hybrid DFT (HSE06) predicts that SrAu2SnSeS3 [No. 1] has a computed band gap of 1.48 eV.